First-principles data

We ran r2SCAN+rVV10 on a wurtzite Al₀.₆₇Sc₀.₃₃N(0001) film sandwiched between two Mo(110) electrodes under short-circuit boundary conditions (8 cation planes thick, ordered alloy with zigzag chains of the rarer cation, bcc Mo strained to fit the film, single domain, with Ga in place of all the outermost cations at its top interface, polarized toward the top interface, planes counted from the interface that the polarization points away from) (remark: not checked against measurements) and found that its out-of-plane polar cation-anion offset in cation plane 1 is 0.56 Å, its out-of-plane polar cation-anion offset in cation plane 2 is 0.53 Å, its out-of-plane polar cation-anion offset in cation plane 3 is 0.53 Å, its out-of-plane polar cation-anion offset in cation plane 4 is 0.54 Å, its out-of-plane polar cation-anion offset in cation plane 5 is 0.53 Å and its out-of-plane polar cation-anion offset in cation plane 6 is 0.52 Å.

When a bilayer of PtSSe (S-Pt-Se from the bottom) in AbC BaC stacking (atomic planes listed from the bottom, A/B/C for anions and a/b/c for cations) is calculated with HSE06-D3(BJ) on r2SCAN+rVV10 geometries (remark: not checked against measurements), the electrostatic potential step (vacuum above minus below) is 1295.9 mV.

We ran r2SCAN+rVV10 on the reaction SbH3(g) → SbH2* + H* (dissociative adsorption) at two top atoms that face each other across a trough (bare Si and bare Si) on H-terminated Si(110) except at the reaction site (1.25 nm² surface cell) and found that its length of the new Sb-Si bond in the product is 2.62 Å and its length of the new H-Si bond in the product is 1.49 Å.

We ran ωB97X-D3(BJ) on the oxygen-transfer redox reaction Ru(CO)₃(g) + N₂O(g) → RuO(CO)₃(g) + N₂(g) and found that its Hirshfeld charge on the Ru in the first reactant is 0.20 e, its N-O distance (reacting bond in the second reactant) is 1.18 Å, its N-O Mayer bond order (reacting bond in the second reactant) is 1.74 and its Hirshfeld charge on the N at the reaction site in the second reactant is 0.22 e.

We ran HSE06 on r2SCAN geometries on an In atom (bonded to 7 O at 2.20 to 2.52 Å) in amorphous In-Ga-Zn-O (In:Ga:Zn = 5:1:6) (defect-free quenched configuration #7) (remark: such values missed their lab check, which had only other elements; a learned potential made the glass) and found that its quadrupole coupling C_Q of ¹¹⁵In is 142 MHz.

We ran BEEF-vdW on rev-vdW-DF2 geometries on an ordered monolayer of the thiol C2H6S (R-SH → RS* + ½ H2, R = ethyl) on unmodified iridium (111) (remark: not checked against measurements; a thicker slab probably binds a little more strongly; a small difference, which magnifies errors) and found that its reaction energy per added molecule (on going from 3.93 to 4.49 per nm², negative if favourable) is -1.0 eV and its reaction energy per added molecule (on going from 4.49 to 5.24 per nm², negative if favourable) is -1.1 eV.

When a Ga vacancy near the Al₂O₃/In₀.₅Ga₀.₅As(001) (As-terminated) interface (depth 8.3 Å into In₀.₅Ga₀.₅As from interface 1 (top As-terminated In₀.₅Ga₀.₅As(001)/Al₂O₃ interface), bonded to 4 As) is calculated with r²SCAN (remark: one site in one model; not converged with the cell's size; a broken-symmetry spin state; the same calculation in HSE06 missed its lab check), the effective correlation energy U (charge -2) is 0.36 eV.

We ran RPBE//r2SCAN+rVV10 on the reaction O-H* + YCp3 → O-Y(C5H5)2* + CpH (first ligand exchange) on hydroxylated α-Al2O3(0001), with 15.3 bridging OH per nm² (1.37 nm² cell) (remark: not checked against measurements) and found that its reaction energy (from the separated reactants to the separated products) is 0.47 eV, its reaction energy (from the separated reactants to the separated products, at the best site found) is 0.27 eV, its reaction energy (from the separated reactants to the adsorbed products, before desorption) is 0.76 eV and its desorption energy of the gaseous product is -0.29 eV.

We ran r2SCAN on HSE06 geometries on Al substituting for In neighboring N substituting for O in c-indium sesquioxide (charge 0, spin 1/2, on the In site with 6 O at a mean 2.18 Å, about C1 symmetry, nucleus: O with 4 In at 2.16 to 2.21 Å, 2.86 Å from the atom with the most spin) (remark: in a test radical the isotropic part was over 25% off the all-electron value) and found that its isotropic ¹⁷O hyperfine coupling a is -11.1 MHz and its axial ¹⁷O hyperfine coupling b (A∥ = a + 2b) is -6.87 MHz.

When Zn interstitial in a-Na₂Si₂O₅ (EF = Eg/2 above the VBM) is calculated with DD-PBE0 on r2SCAN geometries (remark: not checked against measurements; a learned potential made the glass), the most stable charge state is 2 e.

We ran PBEsol on r2SCAN geometries on Rh on Nb's site in NbN in P-6m2 (remark: not checked against measurements) and found that its solution energy (against bulk Rh and bulk Nb) is 3.71 eV.

When an O atom (bonded to 2 In and 1 Ga; to 2 In and 2 Ga without the defect; 2.19 Å from the defect) at an O vacancy (charge +2; the missing O was bonded to 1 In and 2 Ga; nearest metals Ga at 2.0 Å, Ga at 2.1 Å, In at 2.2 Å, Ga at 3.3 Å and Ga at 3.5 Å) in non-crystalline In-Ga oxide of metal composition In:Ga = 1:2 is calculated with r²SCAN (remark: not checked against measurements; a learned potential made the glass; without the cell's charged background, about 0.2 eV higher per unit of positive charge; with the core hole its sign may differ), the initial-state O 1s binding-energy shift (relative to its element's mean in the defect-free film) is 0.75 eV and the initial-state O 1s binding-energy shift (relative to the same atom without the defect) is 0.84 eV.

When a Cl atom (bonded to 3 Ta of the surface) of reacted SiMe3Cl (split into C3H9Si (on Ta) and Cl (on Ta)) on Ta(110) (clean surface) (at a coverage of 0.81/nm²) is calculated with r2SCAN+rVV10 (remark: other products may be lower), the shortest bond length Cl-Ta (to the surface) is 2.54 Å, the longest bond length Cl-Ta (to the surface) is 2.67 Å and the height above the adsorbate-free surface's top heavy atom is 1.9 Å.

We ran rev-vdW-DF2//r2SCAN+rVV10 on the reaction PCl3(g) → PCl2* + Cl* (dissociative adsorption) at the two atoms of one dimer (bare Ge and bare Ge) on otherwise hydrogen-terminated Ge(001) 2x1 surface (2.56 nm² surface cell) (remark: r2SCAN+rVV10 missed its lab check on barriers; a higher saddle may lie on the way) and found that its activation barrier (from the adsorbed state) is 0.54 eV, its transition-state energy (relative to the separated reactants) is -0.16 eV, its reverse barrier is 1.79 eV and its overall barrier (largest rise from any state to a later one) is 0.54 eV.

When a bilayer of GaSe-type GaInSe2 (Se-In-Ga-Se from the bottom) on GaSe-type GaInSe2 (Se-Ga-In-Se from the bottom) in AbbA BccB stacking (sites lettered from the bottom, anions in capitals) is calculated with HSE06 on r2SCAN+rVV10 geometries (remark: not checked against measurements), the calculated band gap is 1.93 eV.

When interstitial Au at the 60° dislocation with Burgers vector b = 1/2⟨110⟩ in gold in Fm3̄m (Burgers vector b = 1/2⟨110⟩, ξ = ⟨110⟩, glide on (111), linear defect density of 1 per 8.7 Å) is calculated with r2SCAN on PBEsol geometries (remark: this method missed its lab check in other metals; may not be converged with the cell's size), the binding energy to the dislocation (positive if they attract) is 2.04 eV.